Computed values

Task: estimate the r2SCAN on HSE06 geometries result for the Ti-C pair (Ti(Hf)–C(O)) in monoclinic hafnium oxide (charge +1, spin 1/2, on the O site with 3 Hf at a mean 2.08 Å, about C1 symmetry, nucleus: O with 1 C at 1.39 Å, 1 Ti at 2.06 Å and 2 Hf at 2.34 to 2.56 Å, 1.39 Å from the atom with the most spin) (remark: this charge is never the stable one; in a test radical the isotropic part was over 25% off the all-electron value).
Answer: ¹⁷O isotropic hyperfine coupling constant -24.6 MHz and ¹⁷O dipolar hyperfine coupling T (A∥ = a_iso + 2T) -16.9 MHz

Q: What does DD-PBE0 on HSE06 geometries give for the Ga-C pair (Ga(Zr)–C(O)) in m-zirconia (charge 0, spin 1/2, on the O site with 3 Zr at a mean 2.09 Å, about C1 symmetry, nucleus: O with 3 Zr at 2.10 to 2.19 Å, 2.77 Å from the atom with the most spin) (remark: this charge is never the stable one)?
A: The ¹⁷O isotropic hyperfine coupling constant is -12.6 MHz, the ¹⁷O dipolar hyperfine coupling T (A∥ = a_iso + 2T) is -5.62 MHz, the quadrupolar coupling constant χ of oxygen-17 is 0.66 MHz and the net spin within the atom's Voronoi cell is 0.037 electrons.

Task: estimate the r2SCAN on HSE06 geometries result for the Y-Si pair (Y(Al)–Si(Al)) in alpha-alumina (charge 0, spin 1/2, about C3 symmetry, nucleus: O with 2 Al at 1.77 to 1.79 Å and 1 Y at 2.17 Å, 2.35 Å from the atom with the most spin, mean of 3 alike) (remark: this charge is never the stable one; in a test radical the isotropic part was over 25% off the all-electron value).
Answer: ¹⁷O isotropic hyperfine coupling constant -89.3 MHz and ¹⁷O dipolar hyperfine coupling T (A∥ = a_iso + 2T) -15.7 MHz

Q: What does r2SCAN on HSE06 geometries give for F on O's site next to Zn on Ga's site in β-Ga2O3 (C2/m) (charge +1, spin 1/2, on the Ga site with 4 O at a mean 1.84 Å and the O site with 3 Ga at a mean 1.91 Å, about C1 symmetry, nucleus: O with 3 Ga at 1.88 to 2.04 Å, 2.39 Å from the atom with the most spin) (remark: in a test radical the isotropic part was over 25% off the all-electron value)?
A: The ¹⁷O isotropic hyperfine coupling constant is -62.3 MHz and the ¹⁷O dipolar hyperfine coupling T (A∥ = a_iso + 2T) is -46.7 MHz.

Q: What does PBEsol on HSE06 geometries give for Al on Hf's site next to W on Hf's site in HfZrO4 (Pc) (polar orthorhombic phase, Hf and Zr in alternate (001) planes, charge -2, spin 3/2, about C1 symmetry, nucleus: O with 1 Al at 1.87 Å and 2 Zr at 2.01 to 2.15 Å, 3.06 Å from the atom with the most spin)?
A: The ¹⁷O isotropic hyperfine coupling constant is -4.36 MHz, the ¹⁷O dipolar hyperfine coupling T (A∥ = a_iso + 2T) is -1.32 MHz, the quadrupolar coupling constant χ of oxygen-17 is -1.07 MHz and the net spin within the atom's Voronoi cell is 0.039 electrons.